Calculated properties

r2SCAN+rVV10 run on methylated amorphous SiO₂ with 2.8 × 10¹⁴ Si-CH₃/cm² and 1.4 × 10¹⁴ OH/cm² (SiOCH model), reaction O-H* + Ru(EtCp)2 → O-Ru(EtCp)* + EtCpH (Ru(EtCp)2 = bis(ethylcyclopentadienyl)ruthenium) at a full inhibitor layer of (dimethylamino)dimethyl(3,3,3-trifluoropropyl)silane (bound by SiMe2(C2H4CF3)(NMe2) + H* → SiC5H10F3* + C2H7N; 0.7 per nm²), A = 1.45 nm² per cell (remark: not checked against measurements; an unconfirmed saddle; includes a rearrangement of the surface; one patch of a glass that a learned potential made; the slab may have a lower form) finished: ΔE‡ relative to the separated reactants = 1.86 eV, ΔE‡ (from the adsorbed state) = 2.58 eV, increase in TS energy caused by the inhibitor, relative to the uninhibited surface, each at its best site = 0.68 eV
rev-vdW-DF2//r2SCAN+rVV10 run on bare Ru(0001), reaction RuCpEt(CO)2 → Ru(C5H5)Et(CO)* + CO* (RuCpEt(CO)2 = dicarbonyl(cyclopentadienyl)(ethyl)ruthenium) at a full inhibitor layer of acetylacetone (enol) (bound by Hacac → C5H7O2* + ½ H2; 2.5 per nm²), less one molecule per cell,, 1.57 nm² cell (remark: not checked against measurements; the top may be a constrained point on the way into the layer) finished: ΔE‡ relative to the separated reactants = 0.06 eV, increase in TS energy caused by the inhibitor, relative to the uninhibited surface, each at its best site = 2.71 eV
optB88-vdW//r2SCAN+rVV10 run on amorphous Al2O3 with 7.2 OH per nm², reaction O-[C4H12NSi]* + WF6 → O-WF5* + [C4H12NSi]F at a full inhibitor layer of bis(dimethylamino)dimethylsilane (bound by SiMe2(NMe2)2 + H* → SiC4H12N* + C2H7N; 1.8 per nm²), less one molecule per cell,, 1.11 nm² cell (remark: not checked against measurements; an unconfirmed saddle; one patch of a glass that a learned potential made; other bonds change too; the slab has a lower form) finished: ΔE‡ relative to the separated reactants = -0.38 eV, ΔE‡ (from the adsorbed state) = 0.54 eV
r2SCAN+rVV10 run on non-crystalline HfO₂ with 6.7 surface OH groups per square nanometer, reaction O-H* + Hf(MeCp)2Me2 → O-Hf(MeCp)2Me* + CH4 (Hf(MeCp)2Me2 = dimethylbis(methylcyclopentadienyl)hafnium) at a full inhibitor layer of butanethiol (bound by BuSH + OH* → C4H9S* + H2O; 3.3 per nm²), less one molecule per cell,, A = 1.19 nm² per cell (remark: not checked against measurements; one patch of a glass that a learned potential made) finished: ΔE‡ relative to the separated reactants = -0.47 eV, ΔE‡ (from the adsorbed state) = 0.41 eV, increase in TS energy caused by the inhibitor, relative to the uninhibited surface, each at its best site = 0.05 eV, reaction energy with the products still adsorbed, referenced to the separated reactants = -2.64 eV, net reaction energy with reactants and products at infinite separation = -2.57 eV
optB88-vdW//r2SCAN+rVV10 run on bare Cu(111), reaction HfCp(NMe2)3 → C11H22HfN3* + H* (by C-H scission; HfCp(NMe2)3 = (cyclopentadienyl)tris(dimethylamido)hafnium) at a full inhibitor layer of iodoethane (bound by EtI → C2H5* + I*; 2.7 per nm²), less one molecule per cell,, 1.48 nm² cell (remark: not checked against measurements) finished: ΔE‡ relative to the separated reactants = -0.49 eV, ΔE‡ (from the adsorbed state) = 0.75 eV, increase in TS energy caused by the inhibitor, relative to the uninhibited surface, each at its best site = 0.04 eV
optB88-vdW//r2SCAN+rVV10 run on NH₂/NH-terminated amorphous Si₃N₄ (4.3 NH₂/nm², 4.3 NH/nm²), reaction N-H* + Ru(EtCp)2 → N-Ru(EtCp)* + EtCpH (Ru(EtCp)2 = bis(ethylcyclopentadienyl)ruthenium) at a full inhibitor layer of HCOOH (bound by HCOOH + NH2* → CHO2* + NH3; 4.3 per nm²), less one molecule per cell,, A = 1.16 nm² per cell (remark: not checked against measurements; an unconfirmed saddle; its edge-sharing tetrahedra may be unusually reactive; one patch of a glass that a learned potential made; the slab has a lower form) finished: ΔE‡ relative to the separated reactants = 1.63 eV, increase in TS energy caused by the inhibitor, relative to the uninhibited surface, each at its best site = 0.33 eV
rev-vdW-DF2//r2SCAN+rVV10 run on bare W(110), reaction [C2H3O2]* + MoO2Cl2 → Cl* + [C2H3O2]MoO2Cl* at a full inhibitor layer of acetic acid (bound by AcOH → C2H3O2* + ½ H2; 7.4 per nm²), less one molecule per cell,, 1.48 nm² cell (remark: not checked against measurements; from a constrained structure, not a true saddle) finished: ΔE‡ relative to the separated reactants = 0.25 eV, ΔE‡ (from the adsorbed state) = 1.20 eV